ZrMoN2 (#156) was studied in PET-OMat-S (machine-learned potential), where its shear modulus (Hill average) equals 132.4 GPa, its Young's modulus (Hill average) equals 339.0 GPa, its elastic constant C11 equals 376.2 GPa, its elastic constant C12 equals 123.3 GPa, its elastic constant C13 equals 221.6 GPa and its elastic constant C33 equals 518.9 GPa.
Zr6MnTe2 (P-62m) was studied in LDA (remark: doubtful), where its largest spin moment on one atom equals 0.461 μB.
ordered Cd0.4Zn0.6Se0.6Te0.4 (#160) was studied in Stillinger-Weber (force field) (remark: without LO-TO splitting), where its highest zone-center phonon frequency equals 312 cm⁻¹.
Within PET-MAD-S 1.6 (machine-learned potential), ordered Cs0.6K0.4Cl (#123) is found to have a bulk modulus of 19 GPa.
Sr2SeSO6 (#6) was studied in SCAN, where its formation energy equals -2.30 eV per atom.
Within PBE, L10 MnGa (at 3 GPa) is found to have a volume of 13.1 Å³ per atom.
HfZrO4 (Pc) was studied in GW (G0W0@PBE), where its computed smallest direct gap equals 5.745 eV.
ordered SnSe0.5Te0.5 (#166) (+3% uniaxial strain along [1-100]) was studied in PBE, where its mean transverse strain equals -0.892 %.